DFT results

[r2SCAN] CrIrSbO6 (space group P-421m): largest altermagnetic band splitting = 0.23 eV, average AM spin splitting = 0.048 eV, energy by which the lowest altermagnetic ordering is favored over its best non-AM competitor = 3.7 meV per magnetic atom
[r2SCAN+rVV10] RbMn2ScS4 (space group Cmme): largest altermagnetic band splitting = 0.45 eV, average AM spin splitting = 0.183 eV, energy by which the lowest altermagnetic ordering is favored over its best non-AM competitor = 0.6 meV per magnetic atom
[r2SCAN] rhodochrosite (MnCO3) (space group R-3c): largest altermagnetic band splitting = 0.06 eV, energy by which the lowest altermagnetic ordering is favored over its best non-AM competitor = 6.3 meV per magnetic atom
[r2SCAN+U] MnBrCl (space group Pmn21): largest altermagnetic band splitting = 0.24 eV, average AM spin splitting = 0.057 eV, energy by which the lowest altermagnetic ordering is favored over its best non-AM competitor = 10.9 meV per magnetic atom
[r2SCAN+U+rVV10] CoI2 (space group Pna21): largest altermagnetic band splitting = 0.16 eV, average AM spin splitting = 0.019 eV, energy by which the lowest altermagnetic ordering is favored over its best non-AM competitor = 7.7 meV per magnetic atom
[r2SCAN+U] CaCrO3 (space group Pnma): largest altermagnetic band splitting = 0.14 eV, average AM spin splitting = 0.014 eV, energy by which the lowest altermagnetic ordering is favored over its best non-AM competitor = 0.0 meV per magnetic atom
[r2SCAN+rVV10] CuFeOF3 (space group P21): largest altermagnetic band splitting = 0.13 eV, average AM spin splitting = 0.033 eV, energy by which the lowest altermagnetic ordering is favored over its best non-AM competitor = 1.7 meV per magnetic atom
[r2SCAN+U] CoFeO(AsO4) (space group C2/c): largest altermagnetic band splitting = 0.49 eV, average AM spin splitting = 0.073 eV, energy by which the lowest altermagnetic ordering is favored over its best non-AM competitor = 50.5 meV per magnetic atom
[r2SCAN] Ni2MnS3 (space group P63/mcm): largest altermagnetic band splitting = 0.71 eV, average AM spin splitting = 0.171 eV, energy by which the lowest altermagnetic ordering is favored over its best non-AM competitor = 115.3 meV per magnetic atom
[r2SCAN+U] NiFe2O2F4 (space group P42/mnm): largest altermagnetic band splitting = 0.51 eV, average AM spin splitting = 0.100 eV, energy by which the lowest altermagnetic ordering is favored over its best non-AM competitor = 16.2 meV per magnetic atom
[r2SCAN+rVV10] FeTaO4 (space group I41md): largest altermagnetic band splitting = 0.86 eV, average AM spin splitting = 0.183 eV
[r2SCAN] CuF2 (space group Pna21): largest altermagnetic band splitting = 0.15 eV, average AM spin splitting = 0.019 eV, energy by which the lowest altermagnetic ordering is favored over its best non-AM competitor = 3.9 meV per magnetic atom
[r2SCAN+U] CrSbO4 (space group I41md): largest altermagnetic band splitting = 0.40 eV, average AM spin splitting = 0.073 eV, energy by which the lowest altermagnetic ordering is favored over its best non-AM competitor = 3.2 meV per magnetic atom
[r2SCAN+U] FeVO3 (space group R3c): largest altermagnetic band splitting = 0.15 eV, average AM spin splitting = 0.040 eV, energy by which the lowest altermagnetic ordering is favored over its best non-AM competitor = 21.6 meV per magnetic atom
[r2SCAN+rVV10] CsAgFeF6 (space group P41): largest altermagnetic band splitting = 0.14 eV, average AM spin splitting = 0.023 eV, energy by which the lowest altermagnetic ordering is favored over its best non-AM competitor = 13.5 meV per magnetic atom
[r2SCAN+U] Pb2VMoO6 (space group P21/c): largest altermagnetic band splitting = 0.19 eV, average AM spin splitting = 0.047 eV, energy by which the lowest altermagnetic ordering is favored over its best non-AM competitor = 3.1 meV per magnetic atom
[r2SCAN+U] NiMn(BO3)F (space group Pna21): largest altermagnetic band splitting = 0.05 eV, average AM spin splitting = 0.010 eV, energy by which the lowest altermagnetic ordering is favored over its best non-AM competitor = 3.6 meV per magnetic atom
[r2SCAN+U] LiCoF4 (space group I41md): largest altermagnetic band splitting = 0.27 eV, average AM spin splitting = 0.061 eV, energy by which the lowest altermagnetic ordering is favored over its best non-AM competitor = 14.0 meV per magnetic atom
[r2SCAN+U+rVV10] LiTi2Cl6 (space group C2): largest altermagnetic band splitting = 0.07 eV, average AM spin splitting = 0.015 eV, energy by which the lowest altermagnetic ordering is favored over its best non-AM competitor = 0.6 meV per magnetic atom
[r2SCAN] LaCrS3 (space group Pnma): largest altermagnetic band splitting = 0.20 eV, average AM spin splitting = 0.026 eV, energy by which the lowest altermagnetic ordering is favored over its best non-AM competitor = 1.3 meV per magnetic atom
[r2SCAN+rVV10] CuFeO(AsO4) (space group C2/c): largest altermagnetic band splitting = 0.31 eV, average AM spin splitting = 0.078 eV, energy by which the lowest altermagnetic ordering is favored over its best non-AM competitor = 13.6 meV per magnetic atom
[r2SCAN+U] La2NiO3F2 (space group Cccm): largest altermagnetic band splitting = 0.22 eV, average AM spin splitting = 0.016 eV, energy by which the lowest altermagnetic ordering is favored over its best non-AM competitor = -0.2 meV per magnetic atom
[r2SCAN+U] NiGeO3 (space group R3c): largest altermagnetic band splitting = 0.18 eV, average AM spin splitting = 0.033 eV, energy by which the lowest altermagnetic ordering is favored over its best non-AM competitor = 0.8 meV per magnetic atom
[r2SCAN+U] Mg3Ni2Al2O8 (space group C2/m): largest altermagnetic band splitting = 0.57 eV, average AM spin splitting = 0.095 eV, energy by which the lowest altermagnetic ordering is favored over its best non-AM competitor = 34.5 meV per magnetic atom